* Ta2NbN3 [P-6], W substituting for Nb, 1 in 6: DFT (PBE) lattice parameter a 5.229 Å, cell length c 2.920 Å, mean distance between the dopant and its 6 nearest neighbours 2.157 Å, change in average atomic volume -0.304 %